Computed values

We ran PET-MAD, on a structure that it relaxed and DFT didn't on the (0001) surface of Pt3Ga5Si (P3m1) and found that its MLIP adsorption energy of COOH (MLIP-relaxed structure) is -0.86 eV, its MLIP adsorption energy of HCOO (MLIP-relaxed structure) is -1.48 eV and its adsorption energy difference E_ads(COOH) − E_ads(HCOO) from MLIP relaxations is 0.62 eV.
We ran PET-MAD, on a structure that it relaxed and DFT didn't on the (101) surface of ZrRhSi (#62) and found that its MLIP adsorption energy of COOH (MLIP-relaxed structure) is -3.19 eV, its MLIP adsorption energy of HCOO (MLIP-relaxed structure) is -4.04 eV and its adsorption energy difference E_ads(COOH) − E_ads(HCOO) from MLIP relaxations is 0.86 eV.